At the PBEsol on HSE06 geometries level, a Sc$_\text{Si}$-C$_\text{i}$ pair in 4H-SiC (4H polytype, charge -2, spin 1/2, on the quasi-cubic site of Si, about Cs symmetry, nucleus: Sc with 5 C at 2.09 to 2.17 Å, part of the defect, 2.09 Å from the atom with the most spin) shows an atomic spin population (Voronoi partitioning) of 0.111 electrons.
At the r²SCAN on HSE06 geometries level, a Lu$_\text{Hf}$-W$_\text{Hf}$ pair in baddeleyite-type HfO$_2$ (charge -1, spin 1, about C1 symmetry, nucleus: Hf with 7 O at 2.00 to 2.28 Å, 3.39 Å from the atom with the most spin) shows an atomic spin population (Voronoi partitioning) of 0.014 electrons.